compound, system, functional, remark, result
rutile TiO2, "(100) film clamped to the lattice of MoO2, space group C2, the ideal rutile cell's axes, single domain at 0 K and fixed strain", DFT (PBEsol), the same calculation in r2SCAN+rVV10 missed its lab check; undoped rutile TiO2 comes out much too soft, permittivity between fields of ±1 MV/cm (normal to the film) 71.1; polarization induced by 1 MV/cm (normal to the film) 6.21 μC/cm²; energy density stored at 1 MV/cm (normal to the film) 3.13 J/cm³
rutile-phase TiO2 containing 4 Sc and 4 Sb in place of Ti atoms per 8 formula units, "lowest arrangement found, stress-free, space group Cmmm, the ideal rutile cell's axes a ≤ b, single domain at 0 K and fixed strain", DFT (PBEsol), the same calculation in r2SCAN+rVV10 missed its lab check; undoped rutile TiO2 comes out much too soft, permittivity between fields of ±1 MV/cm (along c) 15.7; polarization induced by 1 MV/cm (along c) 1.30 μC/cm²; energy density stored at 1 MV/cm (along c) 0.65 J/cm³
perovskite SrSnO3, "stress-free, space group Pnma, pseudocubic axes a ≤ b ≤ c, single domain at 0 K and fixed strain", DFT (PBEsol), not checked against measurements, permittivity between fields of ±1 MV/cm (along a) 18.0; polarization induced by 1 MV/cm (along a) 1.51 μC/cm²; energy density stored at 1 MV/cm (along a) 0.76 J/cm³
S-alloyed anatase TiO2 with 1 S on the O sublattice per 8 formula units, "stress-free, space group P1, the ideal anatase cell's axes a ≤ b, single domain at 0 K and fixed strain", DFT (PBEsol), "the same calculation in r2SCAN+rVV10 missed its lab check; functionals give different space groups; the cell is polar, so this may be a frozen ferroelectric's response", "permittivity between fields of ±1 MV/cm (along b) 82.3; polarization induced by 1 MV/cm (along b, in the stiffer sense) 6.95 μC/cm²; energy density stored at 1 MV/cm (along b, in the stiffer sense) 3.32 J/cm³; polarization induced by 1 MV/cm (along b, in the softer sense) 7.44 μC/cm²; energy density stored at 1 MV/cm (along b, in the softer sense) 3.66 J/cm³"